Computed values

crystal & symmetry & system & theory & remark & result \\
\hline
Ga2AsP & Pca21 & 2 + 2 superlattice & PBEsol & - & directionally averaged hole effective mass (harmonic mean) 0.178 m_0 \\
B2AsP & P-4m2 & 3 + 3 superlattice & PBEsol & - & directionally averaged hole effective mass (harmonic mean) 0.262 m_0; median photon energy hν for optical transitions 5.731 eV \\
Cu2C2N2SeS & P3m1 & 2/2 superlattice & HSE06 & - & directionally averaged hole effective mass (harmonic mean) 0.693 m_0 \\
VTaBi2O8 & I-4m2 & 1/1 superlattice & vdW-DF3-opt1 & - & directionally averaged hole effective mass (harmonic mean) 0.797 m_0 \\
SnPbSe2 & R3m & - & PBEsol & doubtful: the gap is so narrow that the bands may be inverted & directionally averaged hole effective mass (harmonic mean) 0.213 m_0 \\
GaAlSc2N4 & Pm & 2/2 superlattice & TASK & doubtful & directionally averaged hole effective mass (harmonic mean) 1.422 m_0 \\
Cs2CAs2 & C2/m & - & LDA & doubtful & directionally averaged hole effective mass (harmonic mean) 1.181 m_0 \\
Zn4S2SeTe & P-4m2 & - & r²SCAN & doubtful & directionally averaged hole effective mass (harmonic mean) 0.539 m_0 \\
RhSbS & P213 & - & vdW-DF2 & - & directionally averaged hole effective mass (harmonic mean) 0.425 m_0 \\
orthorhombic perovskite NbKO3 & - & - & LMBJ & doubtful & directionally averaged hole effective mass (harmonic mean) 1.944 m_0 \\
HgZnBa2O4 & P21/m & 2/2 superlattice & PBEsol & doubtful & directionally averaged hole effective mass (harmonic mean) 1.425 m_0 \\
KCsCAs2 & Cm & 3/3 superlattice & r²SCAN+D3(BJ) & doubtful & directionally averaged hole effective mass (harmonic mean) 1.122 m_0 \\
NbTaNaLiSe6 & Cm & 1/1 superlattice & AM05 & - & directionally averaged hole effective mass (harmonic mean) 0.789 m_0 \\
LaBrClI & Pm & 3/3 superlattice & SCAN+rVV10 & - & directionally averaged hole effective mass (harmonic mean) 1.336 m_0 \\
GaKS2 & C2 & - & r²SCAN & - & directionally averaged hole effective mass (harmonic mean) 1.921 m_0 \\
Zn4FeHf & F-43m & - & r²SCAN+SOC & - & directionally averaged hole effective mass (harmonic mean) 0.361 m_0 \\